Calculated properties

* EuNi$_9$Ge$_4$ [I4/mcm]: r²SCAN ΔH$_f$ -0.35 eV/atom
* CaInSn [P63/mmc]: r²SCAN ΔH$_f$ -0.56 eV/atom
* Na$_2$Pr$_4$O$_2$Cl$_9$ [P2$_1$/m]: r²SCAN ΔH$_f$ -2.70 eV/atom
* BaAgGe$_2$ [Cmcm]: r²SCAN ΔH$_f$ -0.40 eV/atom
* AgSb [P$\bar{1}$]: r²SCAN ΔH$_f$ 0.12 eV/atom
* C$_{14}$H$_{13}$ClCuN$_2$O$_6$ [P$\bar{1}$]: r2SCAN+rVV10 ΔH$_f$ -0.39 eV/atom
* Ta$_6$CrPt [I4/mmm]: r²SCAN ΔH$_f$ -0.14 eV/atom
* CsCl-type ThSe: r²SCAN ΔH$_f$ -1.55 eV/atom
* Cs3NaPu2O9 [P-3m1]: r²SCAN ΔH$_f$ -2.25 eV/atom
* LaRhBr [R$\bar{3}$m]: r2SCAN+rVV10 ΔH$_f$ -1.41 eV/atom
* Ta5Nb2Co6 [R-3m]: r²SCAN ΔH$_f$ -0.14 eV/atom
* Ti$_3$FeRh$_2$Al$_3$ [P$\bar{6}$2m]: r²SCAN ΔH$_f$ -0.66 eV/atom
* Y5Ge2Sb [I4/mcm]: r²SCAN ΔH$_f$ -0.95 eV/atom
* CaWB$_3$ [P2$_1$/m]: r²SCAN ΔH$_f$ -0.41 eV/atom
* Sr$_2$HfVO$_6$ [C2/m]: r2SCAN+U ΔH$_f$ -3.32 eV/atom
* EuLuF$_5$ [C2/c]: r²SCAN ΔH$_f$ -4.28 eV/atom